Formula & Case & Method & Remark & C 1s CLS (ref.: C bonded to 3 H and 1 Si in gas-phase TMSCl) [eV] & Initial-state part of the C 1s shift (relative to C bonded to 3 H and Si in gaseous SiMe3Cl) [eV] & Final-state (screening) part of the C 1s shift (relative to C bonded to 3 H and Si in gaseous SiMe3Cl) [eV] \\
\hline
α-cristobalite SiO₂(101) with 4.9 Q³ silanols/nm² & C atom (in C2H6ClSi; bonded to 3 H and Si; one of 2 alike) of the adsorbed product of the step O-H* + SiMe3Cl → O-SiMe2Cl* + CH4, θ = 0.61 nm⁻² & r2SCAN ΔSCF on r2SCAN+rVV10 geometries & not checked against measurements; the product may have lower forms & -0.12 & 0.51 & -0.63 \\